DFT results

HSE06-D3(BJ)//r²SCAN+rVV10 gives the reaction NH3(g) + CH3* → NH2* + CH4(g) (exchange with a surface group; the molecule's H atom bonds to the surface group's C atom, and the rest of the molecule stays on the surface) at a surface Ga atom on otherwise adsorbate-free GaN(10-10) surface (H adsorbed on a neighbouring N atom, 1.32 nm² slab cell) (remark: not checked against measurements) a pre-reaction adsorption energy, negative when bound of -1.67 eV, an energy change on going from the separated reactants to the separated products of -0.39 eV, an energy of reaction from isolated reactants to adsorbed products, before any product desorbs of -0.70 eV and a desorption energy of the gaseous product of 0.31 eV.
HSE06 predicts that an interstitial O2 molecule in a-GaZnO with Ga:Zn = 2:1 (averaged over sites neighbouring voids) (remark: a learned potential made the glass; not checked against measurements, and a related check on crystals missed) has a correlation energy U of 0.15 eV.
HSE06 on r²SCAN geometries gives a Ga atom (neighbours O at 1.82, 1.82 and 1.91 Å; H at 1.58 Å; nearest metal Zn at 2.59 Å; 1.58 Å from the defect) at an O vacancy holding one H (charge -1; as H on metal; the missing O was bonded to 1 Ga and 3 Zn; nearest metals Zn at 1.7 Å, Ga at 1.9 Å, Zn at 1.9 Å, Zn at 2.0 Å and Zn at 3.5 Å) in amorphous Ga-Zn-O with Ga:Zn = 1:2 (remark: such values missed their lab check; a learned potential made the glass; it may ionize in a larger cell; metals trap two of the electrons, and in HSE06 such forms are almost never as stable as charge +1) a ⁷¹Ga quadrupolar coupling constant C_Q of 22.7 MHz and a quadrupolar asymmetry parameter η_Q of 0.70.
r²SCAN with semicore states predicts that an In atom (bonded to 5 O at 2.05 to 2.23 Å) in amorphous oxide with a metal composition of In:Ga:Zn = 10:1:1 (quenched sample no. 6, free of defects) (remark: such values missed their lab check, which had only other elements; a learned potential made the glass) has a C_Q(¹¹⁵In) of 356 MHz.
PBE0-D3(BJ)//ωB97X-D3(BJ) predicts that the exchange reaction ScH2Cl(g) + AlH3(g) → ScH3(g) + AlH2Cl(g) (remark: not checked against measurements) has a heat of reaction ΔH at 298 K of 69.8 kJ/mol.
ωB97M-V//ωB97X-D3(BJ) predicts that the gas-phase protolysis WO2(CH3O)Cl + CH3OH → WO2(CH3O)2 + HCl (remark: this method missed its lab check on transition metals' reaction enthalpies) has a heat of reaction ΔH at 298 K of 8.5 kJ/mol, a reaction free energy ΔG at 100 °C and 1 bar of 16.6 kJ/mol, a reaction free energy ΔG at 200 °C and 1 bar of 19.2 kJ/mol, a reaction free energy ΔG at 300 °C and 1 bar of 21.8 kJ/mol and a reaction free energy ΔG at 400 °C and 1 bar of 24.4 kJ/mol.
RPBE//rev-vdW-DF2 predicts that SiCH3 adsorbed on the TiSi2 (131) facet terminated by silicon and titanium (C54 structure, a axis shortest, c axis longest) (remark: the same calculation in rev-vdW-DF2 missed its lab check) has a formation energy relative to CH4(g), SiH4(g) and H2(g) of -0.30 eV.
r²SCAN+rVV10 gives the reaction La-O + H2S → La-SH + H-O of one molecule with one La-O bond in La2Si2O7 in non-crystalline form (one 2.51-Å bond chosen as typical, the La under attack bonded to 8 O, the departing O to 1 Si and 3 La at 103°, 106° and 118° to that bond, before the molecule approaches) (remark: a learned potential made the glass) a net charge on the attacked La by Bader partitioning of 2.25 e and a Bader charge of the leaving oxygen of -1.53 e.
r2SCAN predicts that a Ga_{Ge}-N_{Ge} pair in diamond-cubic germanium (Fd-3m) (at the measured lattice, charge 0, C3v symmetry, atom: the defect's N, with 3 Ge and 1 Ga as neighbours) has a largest wavenumber from the one-atom partial Hessian (rest of the lattice frozen) of 401 cm⁻¹, an Einstein wavenumber along the intermediate principal axis (all other atoms fixed) of 400 cm⁻¹ and a lowest vibrational wavenumber from the single-atom partial Hessian (all other atoms frozen) of 383 cm⁻¹.
PBEsol gives the band of the symmetric C-H stretch of CH2 bonded to C and N (one mode per cell) at the reacting site after the step O-H* + (O)2Hf(NEtMe)2* → (O)3Hf(NEtMe)* + HNEtMe (earlier: Hf(NEtMe)4 binds at O-H and loses NEtMe as HNEtMe, then the grafted group loses NEtMe as HNEtMe to another O-H) on a-SiO2 terminated by OH at an areal density of 4.1 nm⁻² (1.5 nm² supercell) (remark: not checked against measurements; one small patch, and a learned potential made the glass; the product may have lower forms) a surface-normal component of the infrared intensity per cell of 18 km/mol.
LAK on r²SCAN geometries gives an O atom (bonded to 1 In and 2 Ga; 3.66 Å from the defect) at an O vacancy (charge 0; the missing O was bonded to 1 In and 2 Ga; nearest metals In at 1.5 Å, Ga at 1.8 Å, Ga at 2.5 Å, Ga at 3.0 Å and Ga at 3.6 Å) in amorphous In-Ga-O with In:Ga = 1:1 (remark: such values missed their lab check; a learned potential made the glass) a C_Q (e²qQ/h) of ¹⁷O of 4.87 MHz.
r²SCAN on HSE06 geometries predicts that an Ag_{Si} center in β-silicon carbide (3C polytype, charge 0, spin 3/2, about Td symmetry, nucleus: Si with 4 C at 1.88 to 1.89 Å, 6.18 Å from the atom with the most spin, mean of 12 alike) (remark: the isotropic part lacks core polarization) has a ²⁹Si Fermi contact term of -0.85 MHz and a b(²⁹Si) (A∥ = a + 2b) of -0.36 MHz.
LAK on r²SCAN geometries gives a Ga atom (neighbours O at 1.85, 1.87, 2.00 and 2.30 Å; H at 1.58 Å; nearest metal Ga at 3.00 Å; 1.58 Å from the defect) at an O vacancy holding two H (charge 0; as two H on metals; the missing O was bonded to 3 Ga; nearest metals Ga at 1.8 Å, Ga at 1.9 Å, Ga at 2.0 Å, Ga at 2.8 Å and Ga at 3.2 Å) in am-Ga2O3 (remark: such values missed their lab check; a learned potential made the glass) a ⁷¹Ga quadrupolar coupling constant C_Q of 38.8 MHz and a quadrupolar asymmetry parameter η_Q of 0.50.
HSE06 gives Mg on Hf's site next to Y on Hf's site in monoclinic HfO2 (P21/c) (charge 0, spin 1/2, about C1 symmetry) a total net spin on hafnium atoms of -0.02 electrons, a total net spin on magnesium atoms of 0.00 electrons, a total net spin on oxygen atoms of 1.01 electrons and a total net spin on yttrium atoms of 0.00 electrons.
HSE06 predicts that interstitial H near the Al2O3/Al0.25Ga0.75N(0001) interface (a-Al2O3 on Ga-face Al0.25Ga0.75N(0001), interface 1, 4.8 Å into the a-Al2O3, 1 O neighbours for q = +1, 1 Al for q = -1) (remark: one site in one model; one charge is only metastable; the H stays a proton, with its electrons on the stack's own atoms; this method missed its lab check) has a vertical transition level relative to the valence band maximum of Al0.25Ga0.75N, q = 0 → +1 of 2.76 eV, a reorganization energy in the final charge state, q = 0 → +1 of 1.90 eV and a configuration coordinate displacement ΔQ for the +1/0 transition of 3.4 amu^½ Å.
r2SCAN gives an O atom (neighbours Zn at 2.02 Å (which has 5 O), In at 2.03 Å (5 O), In at 2.05 Å (6 O)) in amorphous oxide with a metal composition of In:Ga:Zn = 5:1:3 (quenched sample no. 5, free of defects) (remark: not checked against measurements; a learned potential made the glass) an initial-state O 1s core-level shift (CLS) from the mean O binding energy in the defect-free film of -0.31 eV.